Simulation summary

SO3 (P21/c), V substituting for S, 1 in 8 / OFR2 / net spin moment of the cell: 1 μB / largest spin moment on one atom: 0.634 μB
orthorhombic Rb2SnAs2 (Ibam, #72), Te_{As}, site fraction 1/12 / r²SCAN+D3(BJ)-ATM / net spin moment of the cell: 1 μB / largest spin moment on one atom: 0.141 μB
trigonal CdZn7Te8 (P3m1, #156), In_{Zn} (site 5 of 7), site fraction 1/21 / DFT-LDA (remark: doubtful) / net spin moment of the cell: 0.000 μB / largest spin moment on one atom: 0.000 μB
trigonal InAl4BAs6 (P3m1, #156), Sn_{As} (site 4 of 6), site fraction 1/24 / DFT (PBEsol) (remark: doubtful: the moment doesn't fit the electron count, so bands are partly filled on this k-mesh) / net spin moment of the cell: 0.778 μB / largest spin moment on one atom: 0.095 μB
Hf3Zr2S4Se6, Sb_{Hf} (next to 6 Se) in a sheet, site fraction 1/6 / hybrid DFT (HSE06) (remark: doubtful) / net spin moment of the cell: 0.000 μB / largest spin moment on one atom: 0.000 μB
Mg5Zn3O8 (P2/m), Ag substituting for Mg (site 3 of 3), 1 in 10 / r²SCAN-L / net spin moment of the cell: 1 μB / largest spin moment on one atom: 0.385 μB
macedonite (PbTiO3), Au_{Ti}, site fraction 1/8 / DFT (PBEsol) (remark: doubtful: it relaxed to a cell whose proportions differ from the given one's by over 8%) / net spin moment of the cell: 0.333 μB / largest spin moment on one atom: 0.109 μB
orthorhombic Mg3HgSe4 (Pmn21, #31), Bi_{Hg}, site fraction 1/4 / DFT (PBEsol) / net spin moment of the cell: 0.926 μB / largest spin moment on one atom: 0.179 μB
monoclinic Sr2GeO4 (P21/c, #14), Bi_{Sr} (8-fold site), site fraction 1/8 / DFT (PBEsol) / net spin moment of the cell: 1 μB
chalcopyrite AgGaS2 (I-42d, #122), Mn_{Ag}, site fraction 1/8 / DFT (PBEsol) (remark: doubtful: the moment doesn't fit the electron count, so bands are partly filled on this k-mesh) / net spin moment of the cell: 4.202 μB / largest spin moment on one atom: 3.729 μB
HP-Bi2O3 (P31c, #159), Pd_{Bi} (5-fold site), Pd doping level: 12.5% / DFT (r2SCAN) / net spin moment of the cell: 1 μB / largest spin moment on one atom: 0.511 μB
CsRhSe2 (R3m), neutral Cu interstitial, 28-atom cell / DFT (PBEsol) (remark: doubtful: the moment doesn't fit the electron count, so bands are partly filled on this k-mesh) / net spin moment of the cell: 0.559 μB / largest spin moment on one atom: 0.054 μB
rhombohedral KNbO3 (R3m, #160), Ca_{Nb}, site fraction 1/7 / DFT (r2SCAN) / net spin moment of the cell: 3 μB / largest spin moment on one atom: 0.672 μB
Mn2Cr3AlS8 (R-3m), neutral Mn vacancy, 28-atom cell / r²SCAN+rVV10 (remark: doubtful: the moment doesn't fit the electron count, so bands are partly filled on this k-mesh) / net spin moment of the cell: 2.778 μB / largest spin moment on one atom: 4.201 μB
rhombohedral Al6C3N2 (R-3m, #166), Fe_{Al} (next to 3 C), site fraction 1/24 / DFT (r2SCAN) (remark: doubtful: the moment doesn't fit the electron count, so bands are partly filled on this k-mesh) / net spin moment of the cell: 4.333 μB / largest spin moment on one atom: 3.150 μB
monoclinic W3S4Te2 (Cm, #8), Bi_{Te} (site 1 of 2), site fraction 1/6 / r²SCAN+rVV10 / net spin moment of the cell: 1 μB / largest spin moment on one atom: 0.187 μB